Computed values

* Ag dopant in an asymmetrical Σ9 [1-10] (111)/(-1-15) tilt grain boundary of FCC Cu, substitutional at a Cu site 3.2 Å from the GB plane, one solute per 1.00 nm²: DFT-r2SCAN (remark: this method missed its lab check) segregation energy relative to a substitutional site in bulk Cu (negative = favorable segregation) -0.28 eV